When the (110) surface of TmZn (Pm-3m) (4.9 Å film) is calculated with MACE-MPA-0 (machine-learned potential), the surface energy σ is 1.06 J m-2.

When the (11-20) face of GaCuPtAs (#156) (t_film = 5.7 Å) is calculated with MACE-MPA-0 (machine-learned potential), the surface energy σ is 0.75 J m-2.

When the (11-20) face of AlCo₂ (#164) (t_film = 4.0 Å) is calculated with PET-OMat-S (machine-learned potential), the surface energy σ is 1.98 J m-2.

We ran PET-MAD-S 1.6 (machine-learned potential) on the (010) face of In₃PAsSb (#44) (t_film = 8.7 Å) and found that its surface energy σ is 0.53 J m-2.

We ran PBEsol on the (010) face of V₂SbTeS (#11) (t_film = 9.9 Å) and found that its surface energy σ is 1.04 J m-2.

We ran r2SCAN on the (11-20) face of α-zirconium (t_film = 11.1 Å) (remark: doubtful: it includes the strain energy of another functional's geometry) and found that its surface energy σ is 1.74 J m-2. In experiments on Zr (α (hcp), P63/mmc), the mean surface energy is 1.9 J/m².

When the (100) face of In₂Sc₃N₅ (#12) (t_film = 14.0 Å) is calculated with PET-MAD-S 1.6 (machine-learned potential), the surface energy σ is 3.08 J m-2.

We ran PBEsol on the (110) face of VTiGe₄ (#22) (t_film = 8.5 Å) and found that its surface energy σ is 1.81 J m-2.

We ran r2SCAN on the (001) face of rock salt stannous telluride (#225) (t_film = 6.3 Å) and found that its surface energy σ is 0.14 J m-2.

We ran PW91 on the (100) face of Al₃Ga₂Sb₅ (#5) (t_film = 4.9 Å) (remark: doubtful: it includes the strain energy of another functional's geometry) and found that its surface energy σ is 0.78 J m-2.

We ran PET-OMat-S (machine-learned potential) on the (11-20) surface of AuInTe2 (P3m1) (9.3 Å film) and found that its surface energy σ is 0.11 J m-2.

We ran LDA on the (001) face of GaSc₂N₃ (#139) (t_film = 19.7 Å) (remark: doubtful: it includes the strain energy of another functional's geometry) and found that its surface energy σ is 1.25 J m-2.

We ran PBEsol on the (11-20) face of magnesium germanium nitride (MgGeN₂) (#156) (t_film = 12.8 Å) and found that its surface energy σ is 1.12 J m-2.

When the (100) face of SnSiO₄ (#113) (t_film = 8.9 Å) is calculated with LDA (remark: doubtful: it includes the strain energy of another functional's geometry), the surface energy σ is 1.37 J m-2.

We ran LDA on the (0001) face of InScO₃ (#148) (t_film = 4.8 Å) (remark: doubtful: it includes the strain energy of another functional's geometry) and found that its surface energy σ is 1.53 J m-2.

We ran PBEsol on the (11-20) face of HgCdSTe (#160) (t_film = 4.4 Å) and found that its surface energy σ is 0.16 J m-2.

We ran rSCAN on the (110) face of LiNaSiH₆ (#216) (t_film = 10.0 Å) (remark: doubtful: it includes the strain energy of another functional's geometry) and found that its surface energy σ is 0.41 J m-2.

We ran EAM (force field) on the (10-11) face of AgAu₄ (#166) (t_film = 9.9 Å) and found that its surface energy σ is 1.09 J m-2.

We ran PBEsol on the (010) face of Ga₂InP₃ (#44) (t_film = 11.8 Å) and found that its surface energy σ is 0.83 J m-2.

When the (100) face of In₅P₃Bi₂ (#119) (t_film = 6.6 Å) is calculated with PBEsol, the surface energy σ is 0.48 J m-2.

When the (010) face of NiPdSi₂ (#31) (t_film = 10.7 Å) is calculated with WC (remark: doubtful: it includes the strain energy of another functional's geometry), the surface energy σ is 1.97 J m-2.

We ran PBE on the (001) surface of NiSbSe (P213) (12.1 Å film) (remark: doubtful: it includes the strain energy of another functional's geometry) and found that its surface energy σ is 0.42 J m-2.

When the (001) surface of MgO (Fm-3m) (12.6 Å film) is calculated with PBEsol, the surface energy σ is 1.01 J m-2. In the lab, the (001) surface of MgO (Fm-3m) shows a surface energy of 1.2 J/m² (rock-salt, (001) face).

When the (110) surface of Mo (Im-3m) (15.4 Å film) is calculated with LDA, the surface energy σ is 3.32 J m-2. Measurements on Mo (Im-3m) find a mean surface energy of 1.96 J/m² (solid-vapor, at the melting point).

When the (001) face of Cr3S4-type tricobalt tetraselenide (t_film = 10.6 Å) is calculated with PBEsol, the surface energy σ is 1.28 J m-2.

When the (11-20) face of AlGaAsSb (#156) (t_film = 4.2 Å) is calculated with LDA (remark: doubtful: it includes the strain energy of another functional's geometry), the surface energy σ is 0.53 J m-2.

When the (001) surface of MoPt2-type VPt2 (Immm) (4.2 Å film) is calculated with PBE, the surface energy σ is 2.24 J m-2.

We ran PBE on the (001) face of LuNaO₂ (#141) (t_film = 5.0 Å) and found that its surface energy σ is 0.85 J m-2.

We ran PBE on the (11-20) face of GaInPAs (#160) (t_film = 8.3 Å) and found that its surface energy σ is 0.54 J m-2.

We ran r2SCAN on the (10-10) face of InSc₂N₃ (#164) (t_film = 8.5 Å) (remark: doubtful: it includes the strain energy of another functional's geometry) and found that its surface energy σ is 3.02 J m-2.

We ran LDA on the (0001) face of hcp nickel (t_film = 8.2 Å) and found that its surface energy σ is 2.40 J m-2. In the lab, Ni (Fm-3m) shows a mean surface energy of 1.82 J/m².

When the (100) face of sodium cuprate(III) (NaCuO₂) (#12) (t_film = 5.7 Å) is calculated with PBE, the surface energy σ is 0.22 J m-2.